Calculated properties

We ran HSE06 on SnNa₂MgS₄ in P4̄2m, tetragonal and found that its calculated density is 2.532 g/cc, its ⟨d_NN⟩ is 2.496 Å, its unit-cell parameter a is 5.618 Å, its lattice parameter c is 6.590 Å and its ⟨d⟩ from the Na site to its 4 NNs is 2.738 Å. We ran PBEsol+U on ScAuO₂ in R3̄m, rhombohedral and found that its bulk modulus B_0 is 150 GPa. We ran r²SCAN+D3(BJ) on C16H4F6P2O2 in P-1 and found that its isotropic shear modulus μ (Hill approximation) is 5.93 GPa, its VRH Young's modulus is 15.51 GPa and its Poisson's ratio ν_H in the Hill approximation is 0.308. When PbWS2Se2 in P-3m1 is calculated with r²SCAN+rVV10, the volume is 23 Å3/atom. When Ce2AgAuSn2 in P3m1 is calculated with r²SCAN, the volume is 26 Å3/atom. When Nb₅Hf₂ in I4/mmm, tetragonal is calculated with MS-B86bl, the D(E) averaged from about 0.2 eV below to about 0.2 eV above E_F is 1.479 states/eV per atom. We ran r²SCAN on SiH₂Br₂ in C2/c, monoclinic (under 2 GPa) and found that its theoretical band gap E_g is 5.3 eV. When ordered In₀.₅Al₀.₅Te in Cm, monoclinic (+3% [100] uniaxial strain, lateral dimensions fixed) is calculated with r²SCAN, the theoretical band gap E_g is 1.0 eV.